Simulation summary

SnTiHf$_{2}$O$_{8}$ in P2 by PBEsol+U (remark: doubtful: it includes the strain energy of another functional's geometry) => energy of mixing from HfTiO4 and HfSnO4 in the P2/c structure 10.59 meV/atom